{"compound": "amorphous ternary oxide containing indium and gallium in a mole ratio of 1 to 2", "system": "O atom (bonded to 2 In and 2 Ga; 3.84 Å from the defect) at an O vacancy with one H 3.4 Å away (charge +1; as H on metal; the missing O was bonded to 1 In and 3 Ga; the metals nearest to the vacant site are Ga at 1.8 Å, Ga at 2.0 Å, Ga at 2.2 Å, In at 2.7 Å and Ga at 3.3 Å)", "method": "DFT-r2SCAN", "remark": "such values missed their lab check; a learned potential made the glass", "¹⁷O QCC (C_Q) [MHz]": -1.52, "quadrupolar asymmetry parameter ηQ": 0.61}
{"compound": "amorphous ternary oxide containing indium and zinc in a mole ratio of 5 to 1", "system": "O atom (bonded to 1 In and 3 Zn; 3.70 Å from the defect) at interstitial H (charge -1; as a hydroxyl; nearest metals Zn at 2.5 Å, In at 2.6 Å, In at 2.6 Å, In at 2.7 Å and In at 3.1 Å)", "method": "HSE06 on r2SCAN geometries", "remark": "such values missed their lab check; a learned potential made the glass; it may ionize in a larger cell; metals trap two of the electrons, and in HSE06 such forms are almost never as stable as charge +1; includes a lasting rearrangement of the glass", "¹⁷O QCC (C_Q) [MHz]": -1.52}
{"compound": "amorphous ternary oxide containing gallium and zinc in a mole ratio of 1 to 5", "system": "O atom (bonded to 4 Zn; 2.92 Å from the defect) at an O vacancy (charge +2; the missing O was bonded to 1 Ga and 2 Zn; nearest metals Zn at 2.2 Å, Zn at 2.3 Å, Ga at 2.7 Å, Ga at 3.1 Å and Zn at 3.3 Å)", "method": "HSE06 on r2SCAN geometries", "remark": "such values missed their lab check; a learned potential made the glass; includes a lasting rearrangement of the glass", "¹⁷O QCC (C_Q) [MHz]": 4.66}
{"compound": "a-In–Ga–Zn–O with cation ratio In:Ga:Zn = 1:3:2", "system": "O atom (bonded to 1 Ga and 2 Zn; 3.04 Å from the defect) at an O vacancy with one H 3.8 Å away (charge -1; as H on metal; the missing O was bonded to 3 Ga; the metals nearest to the vacant site are Ga at 1.4 Å, In at 2.1 Å, Zn at 2.4 Å, Ga at 3.3 Å and Ga at 3.4 Å)", "method": "DFT-r2SCAN", "remark": "such values missed their lab check; a learned potential made the glass; metals trap two of the electrons, and in HSE06 such forms are almost never as stable as charge +1", "¹⁷O QCC (C_Q) [MHz]": 5.26, "quadrupolar asymmetry parameter ηQ": 0.77}
{"compound": "a-In–Ga–Zn–O with cation ratio In:Ga:Zn = 2:1:3", "system": "O atom (bonded to 3 In and 1 Zn; 2.87 Å from the defect) at interstitial H (charge +1; as a hydroxyl; nearest metals In at 2.6 Å, Ga at 2.6 Å, In at 2.7 Å, In at 3.1 Å and In at 3.2 Å)", "method": "HSE06 on r2SCAN geometries", "remark": "such values missed their lab check; a learned potential made the glass; includes a lasting rearrangement of the glass", "¹⁷O QCC (C_Q) [MHz]": 2.43}
{"compound": "amorphous ternary oxide containing indium and zinc in a mole ratio of 2 to 1", "system": "O atom (bonded to 3 In and 1 Zn; 2.87 Å from the defect) (the lower in coupling of 2 such) at interstitial H (charge -1; as H on metal; nearest metals In at 1.8 Å, In at 2.0 Å, Zn at 2.9 Å, Zn at 3.1 Å and In at 3.4 Å)", "method": "DFT-r2SCAN", "remark": "such values missed their lab check; a learned potential made the glass; usually not the lowest form at this charge", "¹⁷O QCC (C_Q) [MHz]": -0.32, "quadrupolar asymmetry parameter ηQ": 0.28}
{"compound": "amorphous ternary oxide containing gallium and zinc in a mole ratio of 2 to 1", "system": "O atom (bonded to 2 Ga and 1 Zn; 3.94 Å from the defect) at interstitial H (charge +1; as a hydroxyl; nearest metals Ga at 2.4 Å, Zn at 2.5 Å, Ga at 2.6 Å, Ga at 3.0 Å and Ga at 3.1 Å)", "method": "HSE06 on r2SCAN geometries", "remark": "such values missed their lab check; a learned potential made the glass", "¹⁷O QCC (C_Q) [MHz]": 5.08}
{"compound": "amorphous ternary oxide containing indium and gallium in a mole ratio of 3 to 1", "system": "O atom (neighbours In at 2.17 Å (which has 5 O), In at 2.19 Å (5 O), In at 2.26 Å (4 O), In at 2.32 Å (5 O); 2.41 Å from the defect) at an O vacancy (charge 0; the missing O was bonded to 3 In; nearest metals In at 1.6 Å, In at 1.8 Å, In at 2.3 Å, Ga at 3.6 Å and In at 3.8 Å)", "method": "HSE06 on r2SCAN geometries", "remark": "such values missed their lab check; a learned potential made the glass", "¹⁷O QCC (C_Q) [MHz]": -3.78, "quadrupolar asymmetry parameter ηQ": 0.33}
{"compound": "amorphous Ga2O3 (a-Ga2O3)", "system": "O atom (bonded to 3 Ga; 3.74 Å from the defect) at an O vacancy with one H 3.0 Å away (charge -1; as H on metal; the missing O was bonded to 3 Ga; the metals nearest to the vacant site are Ga at 1.5 Å, Ga at 1.8 Å, Ga at 2.3 Å, Ga at 3.2 Å and Ga at 3.5 Å)", "method": "DFT-r2SCAN", "remark": "such values missed their lab check; a learned potential made the glass; metals trap two of the electrons", "¹⁷O QCC (C_Q) [MHz]": 5.09, "quadrupolar asymmetry parameter ηQ": 0.42}
{"compound": "amorphous ternary oxide containing indium and gallium in a mole ratio of 1 to 5", "system": "O atom (bonded to 3 Ga; 3.18 Å from the defect) at an O vacancy (charge 0; the missing O was bonded to 3 Ga; nearest metals Ga at 1.4 Å, Ga at 1.7 Å, Ga at 2.1 Å, Ga at 3.1 Å and Ga at 3.6 Å)", "method": "DFT-r2SCAN", "remark": "such values missed their lab check; a learned potential made the glass", "¹⁷O QCC (C_Q) [MHz]": 2.59, "quadrupolar asymmetry parameter ηQ": 0.62}
{"compound": "a-In–Ga–Zn–O with cation ratio In:Ga:Zn = 1:3:6", "system": "O atom (bonded to 1 Ga and 3 Zn at 1.88 to 2.10 Å) (the lower in coupling of 2 such), non-defective cell, melt-quench realization 8", "method": "LAK on r2SCAN geometries", "remark": "such values missed their lab check; a learned potential made the glass", "¹⁷O QCC (C_Q) [MHz]": -1.74}
{"compound": "a-In–Ga–Zn–O with cation ratio In:Ga:Zn = 5:1:6", "system": "O atom (bonded to 3 In and 1 Ga at 1.88 to 2.34 Å), non-defective cell, melt-quench realization 7", "method": "LAK on r2SCAN geometries", "remark": "such values missed their lab check; a learned potential made the glass", "¹⁷O QCC (C_Q) [MHz]": 3.34}
{"compound": "a-In–Ga–Zn–O with cation ratio In:Ga:Zn = 2:1:2", "system": "O atom (bonded to 3 In and 1 Ga; 3.29 Å from the defect) at an O vacancy (charge +2; the missing O was bonded to 2 In and 1 Zn; nearest metals In at 1.7 Å, In at 2.4 Å, Zn at 2.8 Å, Ga at 3.1 Å and Zn at 3.5 Å)", "method": "HSE06 on r2SCAN geometries", "remark": "such values missed their lab check; a learned potential made the glass", "¹⁷O QCC (C_Q) [MHz]": 1.06}
{"compound": "amorphous ternary oxide containing gallium and zinc in a mole ratio of 1 to 2", "system": "O atom (bonded to 1 Ga and 3 Zn; 2.55 Å from the defect) at an O vacancy (charge 0; the missing O was bonded to 1 Ga and 3 Zn; nearest metals Ga at 1.4 Å, Zn at 1.6 Å, Zn at 2.2 Å, Zn at 2.3 Å and Zn at 3.2 Å)", "method": "HSE06 on r2SCAN geometries", "remark": "such values missed their lab check; a learned potential made the glass", "¹⁷O QCC (C_Q) [MHz]": 3.11}
{"compound": "amorphous InGaZnO4 generated with a cooling rate of 3 K/ps", "system": "O atom (bonded to 2 Ga and 2 Zn; 3.10 Å from the defect) at an O vacancy (charge 0; the missing O was bonded to 2 In and 1 Ga; nearest metals In at 1.4 Å, In at 2.3 Å, Ga at 2.4 Å, In at 3.1 Å and Zn at 3.2 Å)", "method": "LAK on r2SCAN geometries", "remark": "such values missed their lab check; a learned potential made the glass", "¹⁷O QCC (C_Q) [MHz]": 2.55}
{"compound": "a-In–Ga–Zn–O with cation ratio In:Ga:Zn = 1:2:1", "system": "O atom (bonded to 1 Ga and 3 Zn; 2.82 Å from the defect) at interstitial H (charge +1; as a hydroxyl; nearest metals In at 2.6 Å, Zn at 2.7 Å, In at 2.8 Å, Zn at 2.9 Å and In at 3.0 Å)", "method": "HSE06 on r2SCAN geometries", "remark": "such values missed their lab check; a learned potential made the glass", "¹⁷O QCC (C_Q) [MHz]": 2.12}
{"compound": "amorphous ternary oxide containing indium and gallium in a mole ratio of 2 to 1", "system": "O atom (bonded to 4 In; 3.46 Å from the defect) at an O vacancy with one H 4.1 Å away (charge -1; as H on metal; the missing O was bonded to 1 In and 2 Ga; the metals nearest to the vacant site are In at 1.6 Å, In at 1.6 Å, In at 2.9 Å, In at 3.2 Å and Ga at 3.5 Å)", "method": "LAK on r2SCAN geometries", "remark": "such values missed their lab check; a learned potential made the glass; metals trap two of the electrons, and in HSE06 such forms are almost never as stable as charge +1; the sign means little, as η is near 1", "¹⁷O QCC (C_Q) [MHz]": -2.40}
{"compound": "amorphous ternary oxide containing gallium and zinc in a mole ratio of 1 to 1", "system": "O atom (bonded to 3 Ga; 3.65 Å from the defect) at an O vacancy (charge +2; the missing O was bonded to 2 Ga and 1 Zn; nearest metals Ga at 2.0 Å, Ga at 2.4 Å, Zn at 2.7 Å, Ga at 3.5 Å and Ga at 3.7 Å)", "method": "HSE06 on r2SCAN geometries", "remark": "such values missed their lab check; a learned potential made the glass", "¹⁷O QCC (C_Q) [MHz]": -2.67}
{"compound": "amorphous In-Zn oxide (In:Zn = 1:1)", "system": "O atom (bonded to 4 In at 2.13 to 2.40 Å), defect-free, quenched sample 6", "method": "r2SCAN with semicore states", "remark": "such values missed their lab check; a learned potential made the glass", "¹⁷O QCC (C_Q) [MHz]": 2.31}
{"compound": "a-In–Ga–Zn–O with cation ratio In:Ga:Zn = 2:3:1", "system": "O atom (bonded to 1 In and 2 Ga; 3.48 Å from the defect) at an O vacancy (charge +2; the missing O was bonded to 2 Ga and 1 Zn; nearest metals Ga at 1.7 Å, Ga at 2.3 Å, Zn at 2.5 Å, Ga at 3.4 Å and Zn at 3.7 Å)", "method": "HSE06 on r2SCAN geometries", "remark": "such values missed their lab check; a learned potential made the glass; includes a lasting rearrangement of the glass", "¹⁷O QCC (C_Q) [MHz]": -4.26}
{"compound": "a-In–Ga–Zn–O with cation ratio In:Ga:Zn = 5:1:3", "system": "O atom (bonded to 4 In and 1 Zn; 2.76 Å from the defect) at an O vacancy holding one H (charge +1; as H on metal; the missing O was bonded to 2 In and 2 Zn; nearest metals Zn at 1.8 Å, In at 2.2 Å, In at 2.2 Å, Zn at 2.9 Å and Zn at 3.5 Å)", "method": "LAK on r2SCAN geometries", "remark": "such values missed their lab check; a learned potential made the glass", "¹⁷O QCC (C_Q) [MHz]": 3.71}
{"compound": "a-In–Ga–Zn–O with cation ratio In:Ga:Zn = 3:1:2", "system": "O atom (bonded to 3 In and 1 Ga; 2.98 Å from the defect) at interstitial H (charge -1; as a hydroxyl; nearest metals Ga at 2.3 Å, Zn at 2.6 Å, In at 2.7 Å, Ga at 2.8 Å and In at 2.8 Å)", "method": "LAK on r2SCAN geometries", "remark": "such values missed their lab check; a learned potential made the glass; it may ionize in a larger cell; metals trap two of the electrons, and in HSE06 such forms are almost never as stable as charge +1", "¹⁷O QCC (C_Q) [MHz]": 3.42}
{"compound": "a-In–Ga–Zn–O with cation ratio In:Ga:Zn = 1:1:2", "system": "O atom (bonded to 2 In and 1 Zn; to 3 In without the defect; 2.96 Å from the defect) at interstitial H (charge -1; as H on metal; nearest metals Zn at 1.6 Å, Ga at 1.8 Å, Zn at 2.9 Å, Ga at 3.0 Å and Ga at 3.3 Å)", "method": "HSE06 on r2SCAN geometries", "remark": "such values missed their lab check; a learned potential made the glass; usually not the lowest form at this charge; includes a lasting rearrangement of the glass", "¹⁷O QCC (C_Q) [MHz]": 5.39}
{"compound": "amorphous In2O3 (a-In2O3)", "system": "O atom (bonded to 3 In at 2.09 to 2.17 Å), non-defective cell, melt-quench realization 5", "method": "LAK on r2SCAN geometries", "remark": "such values missed their lab check; a learned potential made the glass", "¹⁷O QCC (C_Q) [MHz]": 3.75}
{"compound": "amorphous In-Ga-Zn oxide (In:Ga:Zn = 10:1:1)", "system": "O atom (of a hydroxyl; neighbours In at 2.16 Å (which has 6 O), In at 2.22 Å (5 O), In at 2.46 Å (6 O); H at 0.970 Å; 0.97 Å from the defect) at interstitial H (charge +1; as a hydroxyl; nearest metals In at 2.5 Å, In at 2.6 Å, In at 2.6 Å, In at 2.8 Å and In at 3.1 Å)", "method": "LAK on r2SCAN geometries", "remark": "such values missed their lab check; a learned potential made the glass; includes a lasting rearrangement of the glass", "¹⁷O QCC (C_Q) [MHz]": -6.11, "quadrupolar asymmetry parameter ηQ": 0.23}
{"compound": "amorphous ternary oxide containing indium and zinc in a mole ratio of 1 to 5", "system": "O atom (bonded to 2 In and 2 Zn at 2.00 to 2.26 Å), non-defective cell, melt-quench realization 4", "method": "LAK on r2SCAN geometries", "remark": "such values missed their lab check; a learned potential made the glass", "¹⁷O QCC (C_Q) [MHz]": -2.57}
{"compound": "a-In–Ga–Zn–O with cation ratio In:Ga:Zn = 2:1:1", "system": "O atom (bonded to 3 In and 1 Ga; 3.39 Å from the defect) at an O vacancy (charge 0; the missing O was bonded to 1 In and 2 Ga; nearest metals In at 1.6 Å, Ga at 1.7 Å, Ga at 2.2 Å, Zn at 3.4 Å and Zn at 3.5 Å)", "method": "HSE06 on r2SCAN geometries", "remark": "such values missed their lab check; a learned potential made the glass", "¹⁷O QCC (C_Q) [MHz]": 3.95}
{"compound": "amorphous ternary oxide containing indium and gallium in a mole ratio of 1 to 1", "system": "O atom (bonded to 1 In and 3 Ga at 1.97 to 2.16 Å), non-defective cell, melt-quench realization 5", "method": "LAK on r2SCAN geometries", "remark": "such values missed their lab check; a learned potential made the glass", "¹⁷O QCC (C_Q) [MHz]": 1.63}
{"compound": "amorphous In-Ga-Zn oxide (In:Ga:Zn = 1:1:4)", "system": "O atom (bonded to 4 Zn; 3.07 Å from the defect) at an O vacancy with one H 3.8 Å away (charge -1; as H on metal; the missing O was bonded to 1 In, 1 Ga and 2 Zn; the metals nearest to the vacant site are Zn at 1.6 Å, In at 1.6 Å, Zn at 2.1 Å, Zn at 2.4 Å and Ga at 2.9 Å)", "method": "LAK on r2SCAN geometries", "remark": "such values missed their lab check; a learned potential made the glass; it may ionize in a larger cell; metals trap two of the electrons, and in HSE06 such forms are almost never as stable as charge +1", "¹⁷O QCC (C_Q) [MHz]": -2.41}
{"compound": "amorphous In-Ga-Zn oxide (In:Ga:Zn = 3:2:1)", "system": "O atom (bonded to 3 In; 2.95 Å from the defect) at an O vacancy with one H 2.8 Å away (charge -1; as H on metal; the missing O was bonded to 4 In; the metals nearest to the vacant site are In at 1.7 Å, In at 2.0 Å, In at 2.2 Å, In at 2.4 Å and Ga at 3.4 Å)", "method": "HSE06 on r2SCAN geometries", "remark": "such values missed their lab check; a learned potential made the glass; it may ionize in a larger cell; metals trap two of the electrons, and in HSE06 such forms are almost never as stable as charge +1", "¹⁷O QCC (C_Q) [MHz]": 6.18}
{"compound": "a-In–Ga–Zn–O with cation ratio In:Ga:Zn = 4:1:1", "system": "O atom (bonded to 2 In and 1 Ga; 3.08 Å from the defect) at an O vacancy holding one H (charge +1; as H on metal; the missing O was bonded to 3 In; nearest metals In at 2.1 Å, In at 2.3 Å, In at 2.5 Å, In at 3.1 Å and In at 3.2 Å)", "method": "DFT-r2SCAN", "remark": "such values missed their lab check; a learned potential made the glass", "¹⁷O QCC (C_Q) [MHz]": 6.07, "quadrupolar asymmetry parameter ηQ": 0.15}
{"compound": "amorphous In-Ga-Zn oxide (In:Ga:Zn = 1:4:1)", "system": "O atom (bonded to 1 In and 2 Ga at 1.82 to 2.18 Å), defect-free, quenched sample 8", "method": "LAK on r2SCAN geometries", "remark": "such values missed their lab check; a learned potential made the glass", "¹⁷O QCC (C_Q) [MHz]": 4.88}